DFT results

| formula | space group | functional | energy of formation [eV/atom] |
|---|---|---|---|
| Al2TeS | P4/mmm, tetragonal | PBEsol | -0.3 |